First-principles data

## ordered Hf0.5Zr0.5O2 [Pc, no. 7], (Sc_Hf–Y_Hf) defect complex, polar orthorhombic phase, Hf and Zr in alternate (001) planes, charge -1, spin 1/2, about C1 symmetry, nucleus: O with 2 Hf at 2.05 to 2.13 Å and 1 Zr at 2.17 Å, 4.96 Å from the atom with the most spin
DD-PBE0 on HSE06 geometries results
remark: this charge is never the stable one
isotropic ¹⁷O hyperfine coupling a: -3.82 MHz
axial ¹⁷O hyperfine coupling b (A∥ = a + 2b): -4.67 MHz
quadrupole coupling eQVzz/h of ¹⁷O: 1.17 MHz
net spin on the atom (in its Voronoi cell): 0.026 electrons

## α-Al2O3 [R-3c], C on Al's site next to Zr on Al's site, charge -1, spin 1/2, about C1 symmetry, nucleus: O with 3 Al at 1.77 to 1.88 Å, 2.45 Å from the atom with the most spin
DD-PBE0 on HSE06 geometries results
remark: this charge is never the stable one
isotropic ¹⁷O hyperfine coupling a: -24.1 MHz
axial ¹⁷O hyperfine coupling b (A∥ = a + 2b): -4.90 MHz
quadrupole coupling eQVzz/h of ¹⁷O: 3.38 MHz
net spin on the atom (in its Voronoi cell): 0.029 electrons

## o-hafnium(IV) oxide [Pca21, no. 29], (C_O–F_O) defect complex, charge +2, spin 1/2, on the O site with 3 Hf at a mean 2.10 Å and the O site with 3 Hf at a mean 2.10 Å, about C1 symmetry, nucleus: O with 1 C at 1.43 Å and 2 Hf at 2.06 to 2.19 Å, 1.43 Å from the atom with the most spin
r²SCAN on HSE06 geometries results
remark: the electron may be partly the host's own; in a test radical the isotropic part was over 25% off the all-electron value
isotropic ¹⁷O hyperfine coupling a: -28.8 MHz
axial ¹⁷O hyperfine coupling b (A∥ = a + 2b): -22.1 MHz

## tetragonal strontium titanium trioxide, Os_Ti center, charge +3, spin 1/2, about C1 symmetry, nucleus: O with 1 Os at 1.89 Å, 1 Ti at 2.12 Å and 2 Sr at 2.76 to 2.82 Å, 1.89 Å from the atom with the most spin, mean of 2 alike
DFT-HSE06 results
remark: some of the distortion may be the host's own
isotropic ¹⁷O hyperfine coupling a: -6.11 MHz
axial ¹⁷O hyperfine coupling b (A∥ = a + 2b): -15.7 MHz
quadrupole coupling eQVzz/h of ¹⁷O: -3.54 MHz
field-gradient asymmetry η: 0.84
net spin on the atom (in its Voronoi cell): 0.099 electrons
net s spin on the atom (in its PAW sphere): 0.001 electrons

## rock-salt magnesium monoxide, S_O center, charge +1, spin 1/2, about D2h symmetry, nucleus: O with 6 Mg at 2.10 to 2.14 Å, 3.0 Å from the atom with the most spin, mean of 8 alike
PBEsol on HSE06 geometries results
isotropic ¹⁷O hyperfine coupling a: -1.01 MHz
axial ¹⁷O hyperfine coupling b (A∥ = a + 2b): -4.27 MHz
quadrupole coupling eQVzz/h of ¹⁷O: -0.52 MHz
net spin on the atom (in its Voronoi cell): 0.026 electrons

## monoclinic zirconium(IV) oxide [P21/c, no. 14], (Cl_O–La_Zr) defect complex, charge +1, spin 1/2, on the O site with 3 Zr at a mean 2.09 Å, about C1 symmetry, nucleus: O with 3 Zr at 2.03 to 2.18 Å, 2.65 Å from the atom with the most spin
PBEsol on HSE06 geometries results
remark: this charge is never the stable one
isotropic ¹⁷O hyperfine coupling a: -5.50 MHz
axial ¹⁷O hyperfine coupling b (A∥ = a + 2b): -11.0 MHz
quadrupole coupling eQVzz/h of ¹⁷O: -1.07 MHz
net spin on the atom (in its Voronoi cell): 0.070 electrons

## HfSiO4 (hafnium(IV) silicate) [I41/amd, no. 141], (N_O–Y_Hf) defect complex, charge 0, spin 1, about Cs symmetry, nucleus: O with 1 Si at 1.60 Å and 2 Hf at 2.12 to 2.27 Å, 2.7 Å from the atom with the most spin, mean of 2 alike
r²SCAN on HSE06 geometries results
remark: in a test radical the isotropic part was over 25% off the all-electron value
isotropic ¹⁷O hyperfine coupling a: -2.51 MHz
axial ¹⁷O hyperfine coupling b (A∥ = a + 2b): -3.51 MHz

## B4 zinc monoxide, Bi_Zn center, charge +2, spin 1/2, about C3v symmetry, nucleus: O with 4 Zn at 1.92 to 1.98 Å, 3.15 Å from the atom with the most spin, mean of 6 alike
DD-PBE0 on HSE06 geometries results
isotropic ¹⁷O hyperfine coupling a: -2.64 MHz
axial ¹⁷O hyperfine coupling b (A∥ = a + 2b): -0.86 MHz
quadrupole coupling eQVzz/h of ¹⁷O: -0.39 MHz
net spin on the atom (in its Voronoi cell): 0.005 electrons

## rutile (titanium(IV) oxide), Co_Ti center, charge +2, spin 3/2, about Cs symmetry, nucleus: O with 3 Ti at 1.94 to 1.97 Å, 3.31 Å from the atom with the most spin, mean of 2 alike
PBEsol on HSE06 geometries results
remark: a lower, rearranged state exists
isotropic ¹⁷O hyperfine coupling a: -0.79 MHz
axial ¹⁷O hyperfine coupling b (A∥ = a + 2b): -1.57 MHz
quadrupole coupling eQVzz/h of ¹⁷O: 0.87 MHz
net spin on the atom (in its Voronoi cell): 0.029 electrons

## cubic Y2O3 [Ia-3], Ge on Y's site next to interstitial O, charge 0, spin 1/2, on the Y site with 6 O at a mean 2.28 Å, about C1 symmetry, nucleus: O with 4 Y at 2.23 to 2.42 Å and 1 O at 2.53 Å, 2.53 Å from the atom with the most spin
DD-PBE0 on HSE06 geometries results
remark: this charge is never the stable one
isotropic ¹⁷O hyperfine coupling a: -17.7 MHz
axial ¹⁷O hyperfine coupling b (A∥ = a + 2b): -9.40 MHz
quadrupole coupling eQVzz/h of ¹⁷O: -1.04 MHz
net spin on the atom (in its Voronoi cell): 0.051 electrons

## beta-gallium sesquioxide, (Ca_Ga–V_O) defect complex, charge 0, spin 1/2, on the O site with 3 Ga at a mean 1.91 Å and the Ga site with 6 O at a mean 2.00 Å, about C1 symmetry, nucleus: O with 3 Ga at 1.83 to 1.95 Å, 1.83 Å from the atom with the most spin
DFT-HSE06 results
remark: this charge is never the stable one
isotropic ¹⁷O hyperfine coupling a: -49.5 MHz
axial ¹⁷O hyperfine coupling b (A∥ = a + 2b): -10.8 MHz
quadrupole coupling eQVzz/h of ¹⁷O: 6.71 MHz
field-gradient asymmetry η: 0.12
net spin on the atom (in its Voronoi cell): 0.066 electrons
net s spin on the atom (in its PAW sphere): 0.006 electrons

## α-quartz silicon(IV) oxide, (As_Si–Hf_Si) defect complex, charge 0, spin 1/2, about C1 symmetry, nucleus: O with 1 Si at 1.62 Å and 1 As at 1.79 Å, 1.79 Å from the atom with the most spin
DFT-HSE06 results
remark: this charge is never the stable one
isotropic ¹⁷O hyperfine coupling a: -135 MHz
axial ¹⁷O hyperfine coupling b (A∥ = a + 2b): -31.5 MHz
quadrupole coupling eQVzz/h of ¹⁷O: -6.54 MHz
field-gradient asymmetry η: 0.45
net spin on the atom (in its Voronoi cell): 0.184 electrons
net s spin on the atom (in its PAW sphere): 0.016 electrons

## A-lanthanum sesquioxide, Sb_La center, charge +1, spin 1/2, about C3v symmetry, nucleus: O with 4 La at 2.35 to 2.48 Å, 3.99 Å from the atom with the most spin
DFT-HSE06 results
remark: this charge is never the stable one
isotropic ¹⁷O hyperfine coupling a: -1.73 MHz
axial ¹⁷O hyperfine coupling b (A∥ = a + 2b): -1.20 MHz
quadrupole coupling eQVzz/h of ¹⁷O: -0.58 MHz
field-gradient asymmetry η: 0.00
net spin on the atom (in its Voronoi cell): 0.012 electrons
net p spin on the atom (in its PAW sphere): 0.006 electrons

## rutile germanium(IV) oxide [P42/mnm, no. 136], Hg_Ge center, charge -1, spin 1/2, about D2h symmetry, nucleus: O with 2 Ge at 1.83 to 1.85 Å and 1 Hg at 2.09 Å, 2.09 Å from the atom with the most spin, mean of 4 alike
DFT-HSE06 results
isotropic ¹⁷O hyperfine coupling a: -60.4 MHz
axial ¹⁷O hyperfine coupling b (A∥ = a + 2b): -28.4 MHz
quadrupole coupling eQVzz/h of ¹⁷O: 8.69 MHz
field-gradient asymmetry η: 0.29
net spin on the atom (in its Voronoi cell): 0.162 electrons
net s spin on the atom (in its PAW sphere): 0.008 electrons